Computed values

hybrid DFT (HSE06) gives the (010) surface of La3GaO (C2/m) (8.7 Å film) a work function of 2.60 eV.
DFT (r2SCAN) gives the (10-10) surface plane of Ti3TaSn2 (#164) (8.1 Å thick) a work function of 4.26 eV.
hybrid DFT (HSE06) gives the (11-20) surface plane of Pt2Pd7 (#162) (4.8 Å thick) a work function of 5.38 eV.
DFT (r2SCAN) gives the (100) surface of BaMn2Ge2 (I4/mmm) (6.0 Å film) a work function of 3.28 eV.
DFT (PBEsol) gives the (1 1 0) surface plane of uranium monoarsenide (#221) (7.3 Å thick) a work function of 3.53 eV.
DFT (PBEsol) predicts that the (0 0 1) surface plane of Hf4NO (#14) (14.0 Å thick) has a work function of 3.86 eV.
DFT (r2SCAN) predicts that the (11-20) surface plane of Sr2IrZn (#160) (19.5 Å thick) has a work function of 2.84 eV.
BLYP predicts that a (001) film of MgRuO4 (about 10 Å thick (on the ordered crystal's own axes), with Se for the outermost O) has a work function of 5.17 eV.